DFT results

breaking of the silicon–silicon bond in Si(GeH₃)(SiH₃)(OH)-SiH₃ (a molecular model of SiGe) by the F⁻ ion in water, 3 further explicit waters, etchant at 1 mol/L, an alternative to the lowest path found, associative path
functional: ωB97M-V/C-PCM//B3LYP-D4
remark: this method missed its lab check
Gibbs energy barrier at 25 °C (largest rise from the reactants or any minimum reached first): 60.7 kJ/mol

breaking of the Ge-Sn bond in a cluster model of GeSn, Ge(OH)₃-SnH₃, on reaction with HF in the aqueous phase, 3 further explicit waters, etchant at 1 mol/L, associative path
functional: ωB97M-V/C-PCM//B3LYP-D4
remark: this method missed its lab check
Gibbs energy barrier at 25 °C (largest rise from the reactants or any minimum reached first): 132.6 kJ/mol
log10 of the Eyring rate per bond in s⁻¹ (25 °C, 1 mol/L of etchant): -10.4

aqueous cleavage of the Si-N bond of SiCl(OH)2-NHSiH3 (a cluster model of nitride with leftover Cl) by water (helped by H3PO4), 3 further explicit waters, etchant at 1 mol/L, associative path
functional: LC-ωPBE-D3(BJ)/SMD//B3LYP-D4
remark: this method missed its lab check; ωB97M-V's Si-N barriers are far below those from measured etch rates
Gibbs energy barrier at 25 °C (largest rise from the reactants or any minimum reached first): 47.7 kJ/mol
log10 of the Eyring rate per bond in s⁻¹ (25 °C, 1 mol/L of etchant): 4.4

the aqueous cleavage of the Ge-Si bond of Ge(OSiH3)2(SiH3)-SiH3 (a cluster model of SiGe under its native oxide) by OH⁻, 3 further explicit waters, etchant at 1 mol/L, an alternative to the lowest path found, associative path
functional: PBE0-D3(BJ)/SMD//B3LYP-D4
remark: this method missed its lab check; ωB97M-V's barriers for Ge and SiGe are far above those from measured etch rates
Gibbs energy barrier at 25 °C (largest rise from the reactants or any minimum reached first): 70.8 kJ/mol

aqueous-phase hydrolysis of the Si-O linkage by water in the Si(OH)₃-OSiH₃ cluster representing SiO₂, 1 further explicit water, in pure water, an alternative to the lowest path found, associative path
functional: PBE0-D3(BJ)/SMD//B3LYP-D4
remark: this method missed its lab check
Gibbs energy barrier at 25 °C (largest rise from the reactants or any minimum reached first): 112.3 kJ/mol

the aqueous cleavage of the Ge-Cl bond of Ge(OH)3-Cl by F⁻, 3 further explicit waters, etchant at 1 mol/L, associative path
functional: ωB97M-V/SMD//B3LYP-D4
remark: this method missed its lab check
Gibbs energy barrier at 25 °C (largest rise from the reactants or any minimum reached first): 21.6 kJ/mol
log10 of the Eyring rate per bond in s⁻¹ (25 °C, 1 mol/L of etchant): 9.0
log10 of the second-order Eyring rate constant per bond in L mol⁻¹ s⁻¹ (25 °C, dilute limit): 9.0

Si–Si bond cleavage in the SiGe cluster model SiH(GeH₃)(SiH₃)-SiH₃ by HF₂⁻ in aqueous solution, 3 further explicit waters, etchant at 1 mol/L, associative path
functional: LC-ωPBE-D3(BJ)/SMD//B3LYP-D4
remark: this method missed its lab check
Gibbs energy barrier at 25 °C (largest rise from the reactants or any minimum reached first): 137.4 kJ/mol
log10 of the Eyring rate per bond in s⁻¹ (25 °C, 1 mol/L of etchant): -11.3

HF-facilitated reaction of water with SiCl₃-Cl that breaks the Si–Cl bond in aqueous solution, 3 further explicit waters, etchant at 1 mol/L, associative path
functional: DLPNO-CCSD(T)/CBS//B3LYP-D4 plus ωB97M-V/SMD solvation
remark: this method missed its lab check
Gibbs energy barrier at 25 °C (largest rise from the reactants or any minimum reached first): 68.9 kJ/mol
log10 of the Eyring rate per bond in s⁻¹ (25 °C, 1 mol/L of etchant): 0.7

Si(GeH₃)₂(SiH₃)-H + CH3CO3H reaction in water (Si-H bond oxidation, SiGe cluster model), 3 further explicit waters, etchant at 1 mol/L, one-step oxidation
functional: ωB97M-V/C-PCM//B3LYP-D4
remark: this method missed its lab check; B3LYP-D4 and ωB97M-V disagree, so the saddle may be misplaced; probably too high, as this functional overestimates saddles with a long O-O bond
Gibbs energy barrier at 25 °C (largest rise from the reactants or any minimum reached first): 157.2 kJ/mol
log10 of the Eyring rate per bond in s⁻¹ (25 °C, 1 mol/L of etchant): -14.7

the aqueous cleavage of the Ge-O bond of GeF3-OSiH3 (a cluster model of SiGe's oxide) by HF, 3 further explicit waters, etchant at 1 mol/L, associative path
functional: LC-ωPBE-D3(BJ)/SMD//B3LYP-D4
remark: this method missed its lab check
Gibbs energy barrier at 25 °C (largest rise from the reactants or any minimum reached first): 41.5 kJ/mol
log10 of the Eyring rate per bond in s⁻¹ (25 °C, 1 mol/L of etchant): 5.5

the aqueous cleavage of the Ge-Si bond of Ge(SiH3)(OH)2-SiH3 (a cluster model of SiGe) by acid hydrolysis with H3O⁺, 3 further explicit waters, etchant at 1 mol/L, direct path with no adduct
functional: ωB97M-V/C-PCM//B3LYP-D4
remark: this method missed its lab check; probably too high, as the hydronium must stay beside the bond; ωB97M-V's barriers for Ge and SiGe are far above those from measured etch rates
Gibbs energy barrier at 25 °C (largest rise from the reactants or any minimum reached first): 207.1 kJ/mol
log10 of the Eyring rate per bond in s⁻¹ (25 °C, 1 mol/L of etchant): -23.5

breaking of the Si-O bond in a cluster model of SiO₂, Si(OSiH₃)₂(OH)-OSiH₃, on reaction with HCl in the aqueous phase, 3 further explicit waters, etchant at 1 mol/L, its parts already together, an alternative to the lowest path found, associative path
functional: PBE0-D3(BJ)/SMD//B3LYP-D4
remark: this method missed its lab check
Gibbs energy barrier at 25 °C (largest rise from the reactants or any minimum reached first): 97.3 kJ/mol

NH₃-assisted hydrolysis of the Si–Ge bond in the SiGe cluster model Si(GeH₃)(OH)₂-GeH₃ in aqueous solution, 3 further explicit waters, etchant at 1 mol/L, associative path
functional: r2SCAN-D4/SMD//B3LYP-D4
remark: this method missed its lab check; ωB97M-V's barriers for Ge and SiGe are far above those from measured etch rates
Gibbs energy barrier at 25 °C (largest rise from the reactants or any minimum reached first): 53.1 kJ/mol
log10 of the Eyring rate per bond in s⁻¹ (25 °C, 1 mol/L of etchant): 3.5

breaking of the Si-O bond in a cluster model of SiO₂, Si(OSiH₃)F₂-OSiH₃, on reaction with HCl in the aqueous phase, 3 further explicit waters, etchant at 1 mol/L, its parts already together, associative path
functional: PBE0-D3(BJ)/SMD//B3LYP-D4
remark: this method missed its lab check
Gibbs energy barrier at 25 °C (largest rise from the reactants or any minimum reached first): 104.0 kJ/mol
log10 of the Eyring rate per bond in s⁻¹ (25 °C, 1 mol/L of preassociated etchant): -5.4

the aqueous cleavage of the Si-O bond of SiF3-OSO2OH (a cluster model of SiO2 in sulfuric acid) by water (helped by H3PO4), 3 further explicit waters, etchant at 1 mol/L, associative path
functional: ωB97M-V/C-PCM//B3LYP-D4
remark: this method missed its lab check; a lower path may exist
Gibbs energy barrier at 25 °C (largest rise from the reactants or any minimum reached first, even off the path): 31.5 kJ/mol
log10 of the Eyring rate per bond in s⁻¹ (25 °C, 1 mol/L of etchant): 7.3

breaking of the Si-N bond in a cluster model of SiBN, Si(NH₂)₃-NHBH₂, on reaction with F⁻ in the aqueous phase, 3 further explicit waters, etchant at 1 mol/L, associative path
functional: ωB97M-V/C-PCM//B3LYP-D4
remark: this method missed its lab check; ωB97M-V's Si-N barriers are far below those from measured etch rates
Gibbs energy barrier at 25 °C (largest rise from the reactants or any minimum reached first): 120.9 kJ/mol
log10 of the Eyring rate per bond in s⁻¹ (25 °C, 1 mol/L of etchant): -8.4